First-principles data

(110) silicon with a nitrided SiO$_2$ dielectric, O atom (bonded to 2 Si at 1.61 to 1.68 Å with an angle of 148°; 3.4 Å from the defect's centre; 0.5 Å into the amorphous SiO2 from the interface) at a Si dangling bond (backed by three Si, a centre of the Pb family) (charge -1; 0.6 Å into the Si from the interface) in a stack
functional: r2SCAN ΔSCF on HSE06 geometries
remark: atoms' shifts narrowly missed their lab check; one small model of the interface
core-level O 1s binding-energy shift (relative to the mean line inside the amorphous SiO2 without the defect): -1.23 eV

TiN(001)/a-HfO$_2$/TiN(001) MIM structure with 5.2 added oxygen atoms per nm², O atom (bonded to 1 H at 0.97 Å, 1 Ti at 2.00 Å and 1 Hf at 2.39 Å; bonded to the added H; 2.1 Å into the amorphous HfO2 from the electrode's outer plane) at interstitial H (2.4 Å into the amorphous HfO2 from the electrode's outer plane) in a stack
functional: PBEsol ΔSCF on r2SCAN geometries
remark: atoms' shifts narrowly missed their lab check; one small model of the interface; the stack has a lower, rebuilt form; the shift's zero is unsure by a few tenths of an eV
core-level O 1s binding-energy shift (relative to the mean line 3 to 5.5 Å from the metal in the amorphous HfO2 without the defect): 0.93 eV
initial-state part of the O 1s shift (relative to the mean line 3 to 5.5 Å from the metal in the amorphous HfO2 without the defect): 0.77 eV
final-state (screening) part of the O 1s shift (relative to the mean line 3 to 5.5 Å from the metal in the amorphous HfO2 without the defect): 0.16 eV

amorphous SiO$_2$ layer contacted on both sides by Pt(111), O atom (bonded to 2 Si at 1.62 to 1.64 Å with an angle of 132°; 3.7 Å into the amorphous SiO2 from the electrode's outer plane) in a stack
functional: LAK ΔSCF on r2SCAN geometries
remark: atoms' shifts narrowly missed their lab check; one small model of the interface; the stack has a lower, rebuilt form; the shift's zero is unsure by a few tenths of an eV
core-level O 1s binding-energy shift (relative to the mean line 3 to 5.5 Å from the metal in the amorphous SiO2): -0.39 eV

InGaZnO$_4$ in the amorphous phase, O atom (neighbours Ga at 1.97 Å (which has 4 O), Ga at 1.99 Å (4 O), Ga at 2.02 Å (4 O), Zn at 2.20 Å (5 O); 2.43 Å from the defect) at an O vacancy (charge +2; the missing O was bonded to 1 Ga and 2 Zn; nearest metals Zn at 1.9 Å, Ga at 2.1 Å, Zn at 2.6 Å, Zn at 2.8 Å and Zn at 3.3 Å)
functional: LAK ΔSCF on r2SCAN geometries
remark: not checked against measurements; a learned potential made the glass; without the cell's charged background, about 0.2 eV higher per unit of positive charge
core-level O 1s binding-energy shift (relative to its element's mean in the defect-free film): 0.89 eV

bixbyite In$_2$O$_3$, interstitial hydrogen atom next to an indium vacancy (H$_{\mathrm{i}}$–V$_{\mathrm{In}}$), charge -2, on the In site with 6 O at 2.13 to 2.23 Å, atom: O with 3 In at 2.05 to 2.12 Å, 2.4 Å from the defect
functional: HSE06 ΔSCF on r2SCAN geometries
remark: such values missed their lab check
core-level O 1s binding-energy shift (relative to the perfect crystal): -1.50 eV

4H-SiC (P63mc), C on Si's site next to interstitial O, 4H polytype, charge 0, on the Si site with 4 C at 1.88 to 1.89 Å and the C site with 4 Si at 1.88 to 1.90 Å, atom: O with 1 C at 1.42 Å and 2 Si at 1.61 to 1.96 Å, part of the defect
functional: PBEsol ΔSCF on r2SCAN geometries
remark: such values missed their lab check
core-level O 1s binding-energy shift (relative to O on C's site at charge +2): -1.84 eV

amorphous Al2O3 on amorphous InGa3Zn2O8, O atom (bonded to 2 Ga at 1.88 to 1.89 Å and 1 In at 2.07 Å; 1.1 Å into the amorphous InGa3Zn2O8 from the interface) in a stack
functional: HSE06 ΔSCF
remark: atoms' shifts narrowly missed their lab check; one small model of the interface
core-level O 1s binding-energy shift (relative to the mean line inside the amorphous InGa3Zn2O8): -0.08 eV

amorphous In-Ga-Zn oxide (In:Ga:Zn = 1:1:2), O atom (of a hydroxyl; neighbours Ga at 1.94 Å (which has 4 O), Zn at 2.05 Å (4 O), Zn at 2.21 Å (5 O); H at 0.998 Å; 1.0 Å from the defect) at interstitial H (charge +1; as a hydroxyl; nearest metals Ga at 2.4 Å, Zn at 2.5 Å, Zn at 2.6 Å, Zn at 2.8 Å and Ga at 2.9 Å)
functional: r2SCAN ΔSCF
remark: a learned potential made the glass; without the cell's charged background, about 0.2 eV higher per unit of positive charge
core-level O 1s binding-energy shift (relative to its element's mean in the defect-free film): 1.79 eV

amorphous gallium zinc oxide with an atomic Ga:Zn ratio of 1:1, O atom (neighbours Ga at 1.86 Å (which has 5 O), Zn at 1.93 Å (4 O), Zn at 1.95 Å (5 O); 3.22 Å from the defect) at an O vacancy (charge +2; the missing O was bonded to 1 Ga and 3 Zn; nearest metals Ga at 2.5 Å, Zn at 2.6 Å, Zn at 2.7 Å, Zn at 2.8 Å and Ga at 3.6 Å)
functional: LAK ΔSCF on r2SCAN geometries
remark: not checked against measurements; a learned potential made the glass; includes a lasting rearrangement of the glass; without the cell's charged background, about 0.2 eV higher per unit of positive charge
core-level O 1s binding-energy shift (relative to its element's mean in the defect-free film): -1.04 eV

amorphous indium gallium zinc oxide with an atomic ratio of In:Ga:Zn = 5:1:6, O atom (neighbours Zn at 1.94 Å (which has 4 O), Zn at 1.96 Å (4 O), Zn at 1.96 Å (4 O), In at 2.28 Å (6 O); 3.84 Å from the defect) at an O vacancy holding one H (charge +1; as H on metal; the missing O was bonded to 2 In and 2 Zn; nearest metals Zn at 2.0 Å, In at 2.2 Å, Zn at 2.2 Å, In at 2.3 Å and Ga at 3.7 Å)
functional: LAK ΔSCF on r2SCAN geometries
remark: not checked against measurements; a learned potential made the glass; without the cell's charged background, about 0.2 eV higher per unit of positive charge
core-level O 1s binding-energy shift (relative to its element's mean in the defect-free film): -0.16 eV

hydroxylated monoclinic HfO2(-111), with 2.3 terminal OH and 2.3 bridging OH per nm², O atom (in H2HfO2; bonded to H and Hf) of the adsorbed product of the step O-H* + O-Hf(OH)3* → (O)2Hf(OH)2* + H2O (earlier: HfCl4 binds at O-H and loses Cl as HCl, then H2O replaces the grafted group's Cl with OH, releasing HCl (three times)), coverage 0.76 per nm²
functional: PBEsol ΔSCF on r2SCAN+rVV10 geometries
remark: not checked against measurements; the product may have lower forms
core-level O 1s binding-energy shift (relative to O bonded to 2 H in gaseous H2O): -2.77 eV

W(110)/m-HfO$_2$(010)/W(110) (+5.6 O/nm²), O atom (bonded to 3 W at 2.21 to 2.40 Å and 2 Hf at 2.29 to 2.36 Å; 1.5 Å into the monoclinic HfO2(010) from the electrode's outer plane) in a stack
functional: LAK ΔSCF on r2SCAN geometries
remark: atoms' shifts narrowly missed their lab check; one small model of the interface; the shift's zero is unsure by a few tenths of an eV
core-level O 1s binding-energy shift (relative to the mean line 3 to 5.5 Å from the metal in the monoclinic HfO2(010)): 0.13 eV

a-Al$_2$O$_3$ on a-In$_3$GaZn$_2$O$_8$, O atom (bonded to 1 Al at 1.74 Å, 1 Zn at 2.04 Å and 1 In at 2.12 Å; 2.7 Å from the defect's centre; 0.7 Å into the amorphous In3GaZn2O8 from the interface) at an O vacancy (charge +2; 2.8 Å into the amorphous In3GaZn2O8 from the interface) in a stack
functional: r2SCAN ΔSCF on HSE06 geometries
remark: atoms' shifts narrowly missed their lab check; one small model of the interface; includes a wider rearrangement of the stack; atoms move off their sites
core-level O 1s binding-energy shift (relative to the same atom without the defect): -0.21 eV

HfO2/SiO2 on Si(001) (model 2), O atom (bonded to 2 Si at 1.62 to 1.67 Å with an angle of 144°; 3.0 Å from the defect's centre; 1.0 Å into the amorphous SiO2 from the Si/SiO2 interface at the channel's upper face) at a Si dangling bond (backed by three Si) (charge 0; spin moment 1 μB; 0.8 Å into the Si from the Si/SiO2 interface at the channel's upper face) in a stack
functional: HSE06 ΔSCF
remark: atoms' shifts narrowly missed their lab check; one small model of the interface; the mean of any spin-split line
core-level O 1s binding-energy shift (relative to the mean line inside the amorphous SiO2 on the channel's upper face without the defect): -0.95 eV

amorphous In-Ga oxide (In:Ga = 1:1), O atom (neighbours In at 2.11 Å (which has 5 O), In at 2.14 Å (6 O), In at 2.19 Å (5 O), In at 2.55 Å (5 O); 3.18 Å from the defect) at an O vacancy holding one H (charge +1; as H on metal; the missing O was bonded to 3 In; nearest metals In at 2.0 Å, In at 2.2 Å, In at 2.5 Å, Ga at 3.4 Å and In at 3.4 Å)
functional: HSE06 ΔSCF on r2SCAN geometries
remark: not checked against measurements; a learned potential made the glass; without the cell's charged background, about 0.2 eV higher per unit of positive charge
core-level O 1s binding-energy shift (relative to its element's mean in the defect-free film): 0.10 eV

TiN(001)/a-Al$_2$O$_3$/TiN(001) MIM structure with 5.2 added oxygen atoms per nm², O atom (bonded to 3 Al at 1.89 to 2.05 Å and 1 Ti at 2.21 Å; 2.3 Å from the defect's centre; 2.1 Å into the amorphous Al2O3 from the electrode's outer plane) at an O vacancy (3.9 Å into the amorphous Al2O3 from the electrode's outer plane) in a stack
functional: PBEsol ΔSCF on r2SCAN geometries
remark: atoms' shifts narrowly missed their lab check; one small model of the interface; the stack has a lower, rebuilt form
core-level O 1s binding-energy shift (relative to the same atom without the defect): 0.52 eV
initial-state part of the O 1s shift (relative to the same atom without the defect): 0.20 eV
final-state (screening) part of the O 1s shift (relative to the same atom without the defect): 0.32 eV

zircon-type HfSiO$_4$, interstitial hydrogen atom next to an interstitial hydrogen atom (H$_{\mathrm{i}}$–H$_{\mathrm{i}}$), charge -2, atom: O with 1 Si at 1.73 Å and 2 Hf at 2.08 to 2.10 Å, 2.1 Å from the defect
functional: r2SCAN ΔSCF
remark: such values missed their lab check
core-level O 1s binding-energy shift (relative to the perfect crystal): -1.71 eV
initial-state part of the O 1s shift (relative to the perfect crystal): -1.39 eV
final-state (screening) part of the O 1s shift (relative to the perfect crystal): -0.32 eV

Si$_{0.5}$Ge$_{0.5}$(100) with all dimers as OH–Si–Ge–H, alternating in orientation along the row, O atom (in ClMoO2; bonded to Mo; accepting an H bond from O; one of 2 alike) of the adsorbed product of the step O-H* + MoO2Cl2 → O-MoO2Cl* + HCl, coverage = 0.82/nm2
functional: PBEsol ΔSCF on r2SCAN+rVV10 geometries
remark: not checked against measurements; one random arrangement of the alloy; the product may have lower forms; less sure, as electrons probably drifted into a level that the hole pulls down
core-level O 1s binding-energy shift (relative to O bonded to Mo in gaseous MoO2Cl2): -2.88 eV

alpha-quartz SiO$_2$, gallium atom occupying a silicon lattice site next to a carbon atom occupying a silicon lattice site (Ga$_{\mathrm{Si}}$–C$_{\mathrm{Si}}$), charge -1, atom: O with 1 C at 1.33 Å and 1 Ga at 1.85 Å, 1.3 Å from the defect
functional: r2SCAN ΔSCF
remark: such values missed their lab check
core-level O 1s binding-energy shift (relative to the perfect crystal): -1.53 eV
initial-state part of the O 1s shift (relative to the perfect crystal): -1.19 eV
final-state (screening) part of the O 1s shift (relative to the perfect crystal): -0.34 eV

(2×1)-reconstructed Si(100) surface with one Si–OH and one Si–H per dimer, all Si–OH on the same side of the row, O atom (in CH4O2S, which has no bond to the surface; bonded to H and S; donating an H bond to O) of reacted MeSO3H (split into CH4O2S (with no bond to the surface) and O (on Si)), coverage = 0.85/nm2
functional: HSE06 ΔSCF on r2SCAN+rVV10 geometries
remark: not checked against measurements; other products may be lower
core-level O 1s binding-energy shift (relative to O bonded to H and S in gaseous MeSO3H): -3.19 eV

amorphous indium gallium zinc oxide with an atomic ratio of In:Ga:Zn = 4:1:1, O atom (neighbours Zn at 1.93 Å (which has 4 O), Zn at 1.95 Å (5 O), In at 2.08 Å (5 O); 2.64 Å from the defect) at interstitial H (charge -1; as H on metal; nearest metals In at 1.8 Å, In at 1.9 Å, Zn at 3.1 Å, In at 3.3 Å and Ga at 3.3 Å)
functional: HSE06 ΔSCF on r2SCAN geometries
remark: not checked against measurements; a learned potential made the glass; usually not the lowest form at this charge; without the cell's charged background, about 0.2 eV higher per unit of positive charge
core-level O 1s binding-energy shift (relative to its element's mean in the defect-free film): -1.08 eV

clean RuAl(110), O atom (bonded to H and C, and to Ru of the surface) of intact adsorbed HCOOH, coverage = 1.00/nm2
functional: r2SCAN ΔSCF on r2SCAN+rVV10 geometries
remark: not checked against measurements; at best metastable, as a reacted form is lower
core-level O 1s binding-energy shift (relative to O bonded to H and C in gaseous HCOOH, after adding the adsorbate-free surface's work function): -2.69 eV
initial-state part of the O 1s shift (relative to O bonded to H and C in gaseous HCOOH, after adding the adsorbate-free surface's work function): 0.69 eV
final-state (screening) part of the O 1s shift (relative to O bonded to H and C in gaseous HCOOH, after adding the adsorbate-free surface's work function): -3.38 eV

α-Al2O3 (R-3c), Mo on Al's site, charge +3, atom: O with 1 Mo at 1.83 Å and 3 Al at 1.94 to 2.15 Å, 1.8 Å from the defect
functional: PBEsol ΔSCF on r2SCAN geometries
remark: such values missed their lab check
core-level O 1s binding-energy shift (relative to the perfect crystal): 2.07 eV

amorphous indium gallium zinc oxide with an atomic ratio of In:Ga:Zn = 4:2:3, O atom (neighbours Ga at 1.83 Å (which has 4 O), In at 2.19 Å (6 O), In at 2.24 Å (6 O), Zn at 2.33 Å (5 O)), defect-free, melt-quenched sample 3
functional: r2SCAN ΔSCF
remark: not checked against measurements; a learned potential made the glass
core-level O 1s binding-energy shift (relative to its element's mean in the defect-free film): 0.06 eV

amorphous indium gallium zinc oxide with an atomic ratio of In:Ga:Zn = 2:1:1, O atom (neighbours Zn at 1.98 Å (which has 5 O), In at 2.02 Å (5 O), In at 2.15 Å (6 O); 3.02 Å from the defect) at an O vacancy (charge 0; the missing O was bonded to 2 In and 1 Ga; nearest metals Ga at 1.6 Å, In at 1.9 Å, In at 2.6 Å, Zn at 2.7 Å and Zn at 2.9 Å)
functional: LAK ΔSCF on r2SCAN geometries
remark: not checked against measurements; a learned potential made the glass
core-level O 1s binding-energy shift (relative to its element's mean in the defect-free film): -0.41 eV

(OH + H)/AlN(10$\bar{1}$0) (one Al-OH bond per top Al, one N-H bond per top N), O atom (in ClMoO2; bonded to Mo; one of 2 alike) of the adsorbed product of the step O-H* + MoO2Cl2 → O-MoO2Cl* + HCl, coverage = 1.08/nm2
functional: HSE06 ΔSCF on r2SCAN+rVV10 geometries
remark: not checked against measurements; the surface is metastable, as it has a lower form; the product may have lower forms
core-level O 1s binding-energy shift (relative to O bonded to Mo in gaseous MoO2Cl2): -2.66 eV

clean Ru(0001) surface, O atom (bonded to C, and to Ru of the surface; accepting an H bond from O) of intact adsorbed hexafluoroacetylacetone (enol), coverage = 0.99/nm2
functional: r2SCAN ΔSCF on r2SCAN+rVV10 geometries
remark: not checked against measurements
core-level O 1s binding-energy shift (relative to O bonded to C in gaseous Hhfac, after adding the adsorbate-free surface's work function): -3.39 eV
initial-state part of the O 1s shift (relative to O bonded to C in gaseous Hhfac, after adding the adsorbate-free surface's work function): -0.35 eV
final-state (screening) part of the O 1s shift (relative to O bonded to C in gaseous Hhfac, after adding the adsorbate-free surface's work function): -3.04 eV

amorphous indium zinc oxide with an atomic In:Zn ratio of 1:1, O atom (neighbours Zn at 1.97 Å (which has 4 O), In at 2.10 Å (5 O), In at 2.14 Å (5 O), In at 2.62 Å (5 O); 2.54 Å from the defect) at an O vacancy holding two H (charge 0; as two H on metals; the missing O was bonded to 3 In and 1 Zn; nearest metals Zn at 1.9 Å, In at 2.1 Å, In at 2.2 Å, In at 2.7 Å and Zn at 3.2 Å)
functional: HSE06 ΔSCF on r2SCAN geometries
remark: not checked against measurements; a learned potential made the glass
core-level O 1s binding-energy shift (relative to its element's mean in the defect-free film): -0.16 eV

Ga$_2$O$_3$ in the amorphous phase, O atom (neighbours Ga at 1.92 Å (which has 5 O), Ga at 1.96 Å (3 O), Ga at 2.03 Å (5 O), Ga at 2.10 Å (5 O); 3.53 Å from the defect) at an O vacancy (charge 0; the missing O was bonded to 3 Ga; nearest metals Ga at 1.2 Å, Ga at 1.9 Å, Ga at 2.5 Å, Ga at 3.3 Å and Ga at 3.4 Å)
functional: r2SCAN ΔSCF
remark: not checked against measurements; a learned potential made the glass; includes a lasting rearrangement of the glass
core-level O 1s binding-energy shift (relative to its element's mean in the defect-free film): -0.02 eV

cubic Y$_2$O$_3$, yttrium vacancy next to a fluorine atom occupying an oxygen lattice site (V$_{\mathrm{Y}}$–F$_{\mathrm{O}}$), charge -2, on the Y site with 6 O at 2.28 Å, atom: O with 3 Y at 2.13 to 2.24 Å, 2.6 Å from the defect
functional: r2SCAN ΔSCF
remark: such values missed their lab check
core-level O 1s binding-energy shift (relative to the perfect crystal): -1.27 eV
initial-state part of the O 1s shift (relative to the perfect crystal): -1.27 eV
final-state (screening) part of the O 1s shift (relative to the perfect crystal): 0.00 eV

amorphous In-Ga-Zn oxide (In:Ga:Zn = 1:3:6), O atom (neighbours Ga at 1.87 Å (which has 4 O), Zn at 1.97 Å (4 O), Zn at 1.97 Å (4 O), Zn at 2.25 Å (5 O)), defect-free, quenched sample 2
functional: HSE06 ΔSCF on r2SCAN geometries
remark: not checked against measurements; a learned potential made the glass
core-level O 1s binding-energy shift (relative to its element's mean in the defect-free film): -0.25 eV

CoSi$_2$(111) without adsorbates, its outer trilayer consisting of one Co plane between two Si planes, O atom (bonded to H and C) of intact adsorbed EtCOOH, coverage = 0.91/nm2
functional: r2SCAN ΔSCF on r2SCAN+rVV10 geometries
remark: not checked against measurements; at best metastable, as a reacted form is lower
core-level O 1s binding-energy shift (relative to O bonded to H and C in gaseous EtCOOH, after adding the adsorbate-free surface's work function): -1.27 eV
initial-state part of the O 1s shift (relative to O bonded to H and C in gaseous EtCOOH, after adding the adsorbate-free surface's work function): 2.02 eV
final-state (screening) part of the O 1s shift (relative to O bonded to H and C in gaseous EtCOOH, after adding the adsorbate-free surface's work function): -3.29 eV